Calculated properties

Calculations on O_i in amorphous InGaZnO4 with a low mass density of 4.75 g/cm³ (site-averaged) with r2SCAN + transition-state theory (remark: a learned potential made the glass; not checked against measurements; it may sooner change its charge at most sites; a lower hop is often missed) yield a log10 of the lowest-barrier hop's rate per second (charge 0, the O-O bond passes to another pair of O, at 100 °C) of -2.0, a log10 of the lowest-barrier hop's rate per second (charge 0, the O-O bond passes to another pair of O, at 250 °C) of 2.3 and a log10 of the lowest-barrier hop's rate per second (charge 0, the O-O bond passes to another pair of O, at 400 °C) of 4.7.